DFT results

Within HSE06 on r²SCAN+rVV10 geometries, polar orthorhombic (Pca21) Hf0.5Zr0.5O2 with Mg on 3.12% of the cation sites and compensating vacancies on 1.56% of the O sites ((111) film at -2% biaxial strain, one quasi-random Zr16Hf15MgO63 cell, uniform polarization reversal through the tetragonal structure) (remark: the tetragonal structure is distorted) is found to have a computed Eg (at the transition state) of 5.57 eV.

Within HSE06 on r²SCAN+rVV10 geometries, ZnO in the flat-layer P6_3/mmc-type hexagonal structure (planarity imposed), 8.33% of cation sites occupied by Ca (fully relaxed, single Zn44Ca4O48 SQS) (remark: this method missed its lab check) is found to have a computed Eg (counting any defect levels) of 2.83 eV.

rock-salt Al0.75Sc0.25N co-doped with 2.08 at.% Zn and 2.08 at.% Si (cation basis) (fully relaxed, single Al34Sc12SiZnN48 SQS) was studied in HSE06 on r²SCAN+rVV10 geometries (remark: this method missed its lab check), where its computed Eg (counting any defect levels) equals 2.97 eV.

rutile TiO2 with 1 Ti replaced by Al and 1 O by F in a supercell of 8 formula units (pseudomorphic (110) film on RuO2, lowest-energy arrangement identified, monoclinic Cm) was studied in DD-PBE0 on r²SCAN+rVV10 geometries (remark: not checked against measurements), where its computed Eg equals 3.47 eV.

Within HSE06 on r²SCAN+rVV10 geometries, co-substituted layered hexagonal AlN (no buckling allowed) with Zn at a cation fraction of 2.08% and O at an anion fraction of 2.08% (fully relaxed, single Al47ZnN47O SQS) (remark: this method missed its lab check) is found to have a computed Eg (counting any defect levels) of 4.66 eV.

Within HSE06 on r²SCAN+rVV10 geometries, brookite TiO2 with 4 Ga for Ti and 2 O vacancies in 8 formula units (lowest-energy configuration found, zero stress, space group P21) (remark: not checked against measurements; the brookite cell's phonons weren't tested) is found to have a computed Eg of 4.17 eV.

Within HSE06 on r²SCAN+rVV10 geometries, co-substituted orthorhombic HfO2 (space group Pbcn, No. 60) with 6.25% V occupancy of the cation sites and 3.12% N occupancy of the anion sites (fully relaxed, single Hf30V2O62N2 SQS) (remark: not checked against measurements) is found to have a computed Eg (counting any defect levels) of 3.96 eV.

Within HSE, Al,Ce-codoped t-ZrO2 (P42/nmc) with 6.25% Al and 3.12% Ce on the cation sublattice and 1.56% of O sites vacant for charge compensation (fully relaxed, single Zr29Al2CeO63 SQS) (remark: not checked against measurements; the tetragonal cell is distorted, and is tetragonal only on average) is found to have a computed Eg (counting any defect levels) of 4.12 eV.